First-principles data

H-terminated GaN(000$\bar{1}$), neutral S atom on N's site, 0.75 ML H coverage, 1.05 nm² surface cell
functional: r²SCAN+rVV10
remark: this method missed its lab check; its electronic state is in doubt; the polar slab has an unscreened field
segregation energy E(threefold top-layer site) − E(atomic layer 5): -1.69 eV
energy change on moving the solute from the fifth to the third atomic layer (negative if favourable): -0.17 eV